According to r2SCAN+rVV10, monoclinic ZrW2O8 (zirconium tungsten oxide) (P21/m, no. 11) has a magnetic moment per atom of 0.00 μB per atom.

According to DFT (r2SCAN), orthorhombic intermetallic ScCo2In (Pmma, no. 51) has a calculated density of 6.96 g/cm³, an E_hull (compound itself excluded from the hull) of 4 meV per atom, a cohesive energy (E_coh) of 4.25 eV/atom and an electronic density of states at the Fermi level N(EF) of 0.54 per eV per atom.